First-principles data

When a wurtzite AlN(0001) film sandwiched between two Pt(111) electrodes under short-circuit boundary conditions (8 cation planes thick, fcc Pt strained to fit the film, single domain, with 1/3 O added for each outermost cation at its top interface, polarized toward the top interface) is calculated with r2SCAN+rVV10 (remark: not checked against measurements), the bulk value of the average out-of-plane cation–anion polar shift is 0.59 Å.